substitutional fluorine impurity (F_O) in amorphous In-Ga-Zn-O of composition In:Ga:Zn = 2:3:1, O site originally coordinated by two Ga at 1.86 and 2.06 Å and two In at 2.20 and 2.23 Å by DD-PBE0 (remark: a learned potential made the glass; not checked against measurements; one site in one model) -> reaction energy of filling the O vacancy (negative if favourable) (from ½F2, charge 0 when empty and +1 when filled, Fermi level at the conduction band minimum) -3.74 eV, reaction energy of filling the O vacancy (negative if favourable) (from ½F2, charge +2 when empty and +1 when filled, Fermi level at the conduction band minimum) -5.06 eV
amorphous InGaZnO4 (quenching rate = 3 K/ps) with one O atom replaced by F, O site, original bond lengths Ga–O 1.88 Å, Zn–O 2.02 and 2.10 Å, In–O 2.29 Å by HSE06 (relaxed in HSE06) (remark: a learned potential made the glass; not checked against measurements; one site in one model) -> reaction energy of filling the O vacancy (negative if favourable) (from ½F2, charge 0 when empty and +1 when filled, Fermi level at the conduction band minimum) -4.68 eV, reaction energy of filling the O vacancy (negative if favourable) (from ½F2, charge +2 when empty and +1 when filled, Fermi level at the conduction band minimum) -4.36 eV